Computed values

Compound  Case  Method  Remark  Potential energy with respect to the substrate at rest and the projectile at infinite separation [eV]
bare Cu(111)  one impact of a neutral 5 eV F atom, incident along the normal, aimed at a point 0.1 Å from the highest Cu atom, on a line that passes 0.10 Å from Cu at the top and 1.36 Å from Cu 2.1 Å below the top, slab at 0 K, at the moment of the greatest force on the projectile  PBEsol on r2SCAN geometries  not checked against measurements; one trajectory, not a mean  2.92